| Formula | Space group | Case | Functional | Lowest optical-branch frequency at the BZ center (negative for an imaginary mode) [cm-1] |
|---|---|---|---|---|
| B19 TiPd | Pmma | -1.2% biaxial strain in the (100) plane | r2SCAN meta-GGA | 78.49 |